Calculated properties

Crystal; Space group; System; Functional; Remark; Result
cubic RuAl; Pm-3m; vanadium atom occupying a ruthenium lattice site; DFT (PBEsol); not checked against measurements; "formation energy above that of the most favorable V site, at the Ru-rich extreme where the formation energy of a native defect falls to zero 2.94 eV; formation energy above that of the most favorable V site, at the Al-rich extreme where the formation energy of a native defect falls to zero 0.67 eV; formation energy above that of the most favorable V site, for chemical potentials at the middle of their allowed range 1.80 eV"
tetragonal CuAl2; I4/mcm; vanadium atom occupying a copper lattice site; RPBE; "not checked against measurements; it's magnetic in only some functionals"; "formation energy above that of the most favorable V site, at the Cu-rich extreme where the formation energy of a native defect falls to zero 0.89 eV; formation energy above that of the most favorable V site, at the Al-rich extreme where the formation energy of a native defect falls to zero 0.00 eV; formation energy above that of the most favorable V site, for chemical potentials at the middle of their allowed range 0.33 eV"